Calculated properties

amorphous SiO2 with 4.1 OH per nm², reaction RuCpEt(CO)2 → Ru(C5H5)Et(CO)* + CO (RuCpEt(CO)2 = dicarbonyl(cyclopentadienyl)(ethyl)ruthenium), 1.45 nm² cell / r2SCAN+rVV10 (remark: this method missed its lab check on barriers; one patch of a glass that a learned potential made; the slab has a lower form) / activation energy E_a referenced to the adsorbed state 2.42 eV / apparent barrier (transition state vs. separated reactants) 1.34 eV
peroxide defect formed by hole self-trapping (charge state +2) in amorphous In-Ga-Zn-O (In:Ga:Zn = 1:2:1), on atoms up to a few Å from an O site at the VB top, whose original bonds to Zn measured 1.89, 1.92 and 1.94 Å, Fermi level at the CB bottom, compared with the defect-free film / r2SCAN (remark: a learned potential made the glass; not checked against measurements, and a related check on crystals missed; one site in one model; includes a lasting rearrangement of the glass; the holes would rather be in the valence band) / defect formation energy, q = +2 3.62 eV
zinc-blende BP (F-43m), Ta on B's site / DD-RSH-CAM / most positive thermodynamically stable charge state 2 e / lowest stable charge state 0.00 e
amorphous Ga-Zn oxide (Ga:Zn = 1:2), O atom (bonded to 1 Ga and 2 Zn; 3.27 Å from the defect) at an O vacancy holding one H (charge +1; as H on metal; the missing O was bonded to 2 Ga and 2 Zn; nearest metals Ga at 1.7 Å, Zn at 2.5 Å, Zn at 2.7 Å, Zn at 3.4 Å and Ga at 3.6 Å) / HSE06 on r2SCAN geometries (remark: such values missed their lab check; a learned potential made the glass; includes a lasting rearrangement of the glass) / C_Q (e²qQ/h) of ¹⁷O 5.15 MHz
gas-phase reaction Hf(MeCp)2Me(OMe) + H2O → Hf(MeCp)2Me(OH) + MeOH / ωB97M-V//PBE0-D3(BJ) (remark: not checked against measurements; the barrier from the reactants' complex may be much higher) / ΔH^‡ at 298 K for one step, referenced to isolated reactants 20.1 kJ/mol / one-step Gibbs free energy barrier at 298 K and 1 bar relative to the separated reactants 72 kJ/mol / one-step Gibbs free energy barrier at 500 K and 1 bar relative to the separated reactants 107 kJ/mol / one-step Gibbs free energy barrier at 700 K and 1 bar relative to the separated reactants 142 kJ/mol
the gas-phase dissociative ionization e⁻ + RuO2I2 → RuOI2 + O⁺ + 2 e⁻ / CCSD(T)//ωB97X-D3(BJ) (remark: not checked against measurements; some of this molecule's thresholds have a large triples correction; a ground state's spin is unsure) / E_th (thermochemical, 0 K) 17.77 eV
anatase TiO2 (I41/amd), Mn on Ti's site / DD-RSH-CAM (remark: this method missed its lab check) / most positive thermodynamically stable charge state 3 e / lowest stable charge state -1 e
SiO2/Al0.25Ga0.75N system (polar Al0.25Ga0.75N orientations), O atom (bonded to 2 Si at 1.71 to 1.73 Å and 1 Ga at 2.22 Å; 1.4 Å into the amorphous SiO2 from the interface at the metal face (0001) of Al0.25Ga0.75N) in a stack / HSE06 ΔSCF (remark: atoms' shifts narrowly missed their lab check; one small model of the interface) / core-level shift (CLS) of O 1s from its mean binding energy at interior sites of the amorphous SiO2 0.38 eV
4-formula-unit perovskite SrTiO3 cell containing 2 Sc in place of Ti and 1 vacant O site, most favorable arrangement found, cell and ions relaxed, space group Cm (No. 8), referred to pseudo-cubic axes a ≤ b ≤ c / LDA (remark: not checked against measurements; omits the quantum motion that keeps real SrTiO3 non-polar; includes local shifts around the defects) / mean Ti polar displacement along the a axis 0.000 Å / mean Ti polar displacement along the b axis 0.117 Å / mean Ti polar displacement along the c axis 0.091 Å
dissociation of adsorbed CH3CH2CHC into adsorbed CH3CHCHC and H on Ru(0001) / optB88-vdW//rev-vdW-DF2 (remark: the same calculation in rev-vdW-DF2 missed its lab check) / activation energy (E_a) relative to the adsorbed reactant state 0.79 eV
dissociation of adsorbed CH3CH(CH3)N into adsorbed CH3C(CH3)N and H on Ni(111) / optB88-vdW//rev-vdW-DF2 (remark: the same calculation in rev-vdW-DF2 missed its lab check) / activation energy (E_a) relative to the adsorbed reactant state 0.84 eV
displacement of H2O from neutral [GeF4(H2O)2] by F⁻ in water to give the [GeF5(H2O)]⁻ anion / ωB97M-V/SMD//B3LYP-D4 with 12 explicit outer waters plus a DLPNO-CCSD(T) correction found without them (remark: the same calculation in ωB97M-V/SMD missed its lab check; the method's mean absolute error on like measurements is 2.3 log units) / lg K for complex formation at 25 °C 2.0
amorphous multicomponent oxide with In, Ga and Zn cations in a mole ratio of 4:2:3, Ga atom (bonded to 4 O; 3.92 Å from the defect) at an O vacancy holding two H (charge +2; as one H on metal and a hydroxyl; the missing O was bonded to 3 In and 1 Zn; nearest metals In at 2.0 Å, Zn at 2.1 Å, In at 2.3 Å, In at 2.7 Å and Ga at 3.1 Å) / r2SCAN (remark: not checked against measurements; a learned potential made the glass; without the cell's charged background, about 0.2 eV higher per unit of positive charge; with the core hole its sign may differ) / initial-state gallium 1s core-electron binding energy minus its mean value in the film without defects 0.21 eV / Ga 1s BE shift (initial state only, same atom, defective minus pristine) -0.05 eV
short-circuited capacitor of (001)-oriented monoclinic Hf0.5Zr0.5O2 (space group P21/c) with (110)-oriented molybdenum electrodes, 8 cation planes thick, ordered alloy, clamped to the polar phase's lattice, twofold axis a along the polar phase's long axis, bcc Mo strained to fit the film, abrupt single-domain model / RPBE on r2SCAN+rVV10 geometries (remark: not checked against measurements) / excess energy over the otherwise identical capacitor with a polar film -64 meV per formula unit / part of the energy relative to the polar capacitor that comes from the two interfaces and the field 0.09 J/m²
cubic Al3Sc intermetallic (Pm-3m), vacancy-mediated molybdenum diffusion, on the Al sublattice, in a pair with one Al vacancy / r2SCAN / Bader charge on Mo in the most stable configuration -1.31 e / local magnetic moment on Mo in the most stable configuration 0.0 μ_B / relaxation volume in the lowest-energy state 1.4 Å³ / nearest molybdenum-aluminum separation in the lowest-energy state 2.78 Å / nearest molybdenum-scandium separation in the lowest-energy state 2.88 Å
addition reaction RuO4 + CH3OH → RuO3(CH3O)(OH) in the gas phase / r2SCAN-D4//ωB97X-D3(BJ) (remark: not checked against measurements; a species has a lower, rearranged form) / heat of reaction ΔH at 298 K 61.8 kJ/mol
the gas-phase dissociation BeMe → Be + CH3 / PBE0-D3(BJ)//ωB97X-D3(BJ) (remark: not checked against measurements) / 0 K bond dissociation energy 2.38 eV
Sr3Ti2O7 in the Ruddlesden-Popper structure with 2 substitutional Sn on the Ti sublattice per 2-formula-unit cell, lowest arrangement found, stress-free, space group P21/m, the ideal Ruddlesden-Popper cell's axes a ≤ b / r2SCAN+rVV10 (remark: this method missed its lab check) / soft-mode frequency (E ∥ a) 131 cm^-1 / frequency of the soft mode polarized along b 131 cm^-1 / soft-mode wavenumber along c 185 cm^-1 / soft-mode share of the a-axis lattice permittivity 0.29 / soft-mode fraction of the ionic dielectric constant along b 0.29 / soft-mode fraction of the ionic dielectric constant along c 0.22
solid Ga(hfac)3, molecular crystal, P21/c symmetry, primitive-cell Z = 4, hypothetical structure with the Cr analogue as template / r2SCAN-D4//rev-vdW-DF2 (remark: the same calculation in rev-vdW-DF2 missed its lab check on differences between like compounds; melting and decomposition are ignored; this method overstates metal-organics' vapor pressures, on average over tenfold; a very soft mode may overstate the entropy and pressure) / log10 of the 0 °C saturation vapor pressure in Pa -1.7 / log10 of the 25 °C saturation vapor pressure in Pa 0.3 / log10 of the 50 °C saturation vapor pressure in Pa 1.9 / log10 of the 100 °C saturation vapor pressure in Pa 4.6 / sublimation point at 1 Torr 326 K
fluorinated monoclinic ZrO2(-111), with 18.0 F per nm², etch step *ZrF5 + HCl(g) → *ZrF5-Cl + H (on 1 O) (HCl splitting its H-Cl bond), 1.33 nm² cell / r2SCAN+rVV10 (remark: a surface atom is also pulled from its site; other bonds change too; the product isn't quite the equation's; the surface is metastable, as it has a lower form) / ΔZPE of reaction, from isolated reactants to product 0.16 eV
cubic BAs (F-43m), interstitial H, neutral, 1 unpaired electron, 1e20 defects/cm³ / r2SCAN + T-matrix and Boltzmann transport (remark: this method missed its lab check; leaves out scattering by the defect's spin or reorientation; rough, as an atom is too loosely held to be harmonic) / phonon thermal conductivity at 200 K 256 W/(m·K) / phonon thermal conductivity at 400 K 165 W/(m·K) / phonon thermal conductivity at 600 K 129 W/(m·K)
hexagonal Ti (P6_3/mmc), under uniaxial tension along [2-1-10], all other stress components relaxed / r2SCAN (remark: in r2SCAN the structure is unstable, or nearly so, even before it's strained) / strain energy at 1% tensile strain 0.8 meV/atom / strain energy at 2.5% tensile strain 4.4 meV/atom / strain energy at 5% tensile strain 15.3 meV/atom / strain energy at 6.2% tensile strain 21.8 meV/atom / strain energy at 7.5% tensile strain 28.1 meV/atom
reduced-density amorphous InGaZnO4 (ρ = 5.53 g cm⁻³), O atom (bonded to 1 In, 1 Ga and 2 Zn; 3.42 Å from the defect) at an O vacancy (charge +2; the missing O was bonded to 2 Ga and 1 Zn; nearest metals Ga at 1.8 Å, Zn at 2.0 Å, Ga at 2.1 Å, Ga at 3.3 Å and Ga at 3.7 Å) / r2SCAN (remark: not checked against measurements; a learned potential made the glass; without the cell's charged background, about 0.2 eV higher per unit of positive charge; with the core hole its sign may differ) / initial-state oxygen 1s core-electron binding energy minus its mean value in the film without defects 0.17 eV / O 1s BE shift (initial state only, same atom, defective minus pristine) 0.19 eV
an O vacancy holding two H in amorphous In-Ga-Zn oxide (In:Ga:Zn = 2:3:1) / DD-PBE0 (remark: a learned potential made the glass; not checked against measurements) / σ over sites of the lowest single-hop ΔE‡ for 2 M–H → M–H + OH at q = 0 0.63 eV
1,3-dimethylimidazol-2-ylidene adsorbed on bare β-Mo2N(001), molecular adsorption, coverage 0.69 nm⁻² / rev-vdW-DF2 (remark: the same calculation in r2SCAN+rVV10 missed its lab check; the surface is metastable, as it has a lower form) / binding energy to the surface (negative if bound) -2.60 eV
Ge_2Si≡Ge• defect near the interface of SiO2 on unstrained Si0.25Ge0.75(001), 0.5 Å into the Si0.25Ge0.75 from interface 2, total charge 0, reaction: Ge-H → bare Ge + H in a nearby bond / RPBE + transition-state theory with a kT/h prefactor (remark: one path at one site in one model; the same calculation in HSE06 missed its lab check) / log10 k_f (k_f in s⁻¹, ZPE-corrected) at 125 °C -12.3 / log10 k_f (k_f in s⁻¹, ZPE-corrected) at 400 °C -1.8
gaseous Sn(NEtMe)3⁺, cation of: tris(ethylmethylamido)tin / ωB97M-V//ωB97X-D3(BJ) (remark: the ion is at best metastable) / multiplicity of the most stable spin state 1
amorphous multicomponent oxide with In, Ga and Zn cations in a mole ratio of 5:1:6, O atom (bonded to 2 In and 1 Zn at 1.91 to 2.09 Å), pristine, quenched model 2 / LAK on r2SCAN geometries (remark: such values missed their lab check; a learned potential made the glass) / C_Q (e²qQ/h) of ¹⁷O 3.31 MHz
Ga-doped ZnO (P63mc, 2.78% of Zn sites substituted, 1.2×10²¹ cm⁻³), regularly spaced neutral dopants, constrained to the pristine r2SCAN cell, no SO coupling / TASK on r2SCAN geometries (remark: not checked against measurements) / Fermi energy measured from the bottom of the conduction band 1.143 eV
clean Al(111), adsorbed product of the step MoO2Cl2 → MoO2Cl* + Cl*, surface concentration Γ = 0.91 nm⁻² / r2SCAN on r2SCAN+rVV10 geometries (remark: not fully relaxed in its magnetic state; the product may have lower forms) / Φ (with adsorbate) 5.05 eV
Si3N4(0001) (β phase, NH2: 6.0 nm⁻², NH: 6.0 nm⁻²), Cl atom (in Cl2H2NZr; bonded to Zr; accepting an H bond from N; Cl-Zr 2.56 Å) of the adsorbed product of the step N-ZrCl3* + NH3 → N-ZrCl2(NH2)* + HCl (earlier: ZrCl4 binds at N-H and loses Cl as HCl), surface concentration Γ = 0.67 nm⁻² / r2SCAN ΔSCF on r2SCAN+rVV10 geometries (remark: its lab check passed, but had no case like this; the product may have lower forms) / Cl 2p3/2 BE (vs. E_vac of the adsorbate-free surface, one-point calibration to experiment) 201.61 eV
the Σ9 (111)/(-1-15)[1-10] asymmetric tilt grain boundary in CsCl-type NiAl / PBEsol + Landauer transport (remark: the same calculation in r2SCAN missed its lab check on pure metals' clean boundaries) / specific resistance (resistance × area) 0.868 fΩ m² / average probability that an electron coming from the (111) grain is reflected 49.6 % / average probability that an electron coming from the (-1-15) grain is reflected 45.3 % / areal Landauer conductance 0.5463 ×10¹⁵ S/m²